{"compound": "clean Ta(110) vs. amorphous SiO2 with 4.1 OH/nm²", "system": "initial uptake of tricarbonyl(trimethylenemethane)ruthenium with no inhibitor, precursor supplied at 10 Pa", "method": "transition-state theory on optB88-vdW//r2SCAN+rVV10 (no better than guessing on published processes)", "remark": "r2SCAN+rVV10 missed its lab check on sticking probabilities; first steps on ideal surfaces, not a film's selectivity; one patch of a glass that a learned potential made; the limits are for a further step that takes 1 s or no time; the reference surface relaxed to a lower form; the slab has a lower form; this approach missed its lab check on selectivity; uptake on Ta(110) may be too high", "lower limit of log10 r_uptake(Ta(110)) − log10 r_uptake(SiO2) at 250 °C": 4.7, "lower limit of log10 r_uptake(Ta(110)) − log10 r_uptake(SiO2) at 350 °C": 4.8, "upper limit of log10(R_Ta(110)/R_SiO2) for uptake at 250 °C": 6.9, "upper limit of log10(R_Ta(110)/R_SiO2) for uptake at 350 °C": 8.7}